Crystal & Space group & Method & ΔE$_{f}$ [eV atom⁻¹] \\
\hline
Y15WAu16 & Fm-3m & r²SCAN & -0.78 \\
Pt$_{3}$GeBi$_{5}$ & P31m & optB86b-vdW & -0.22 \\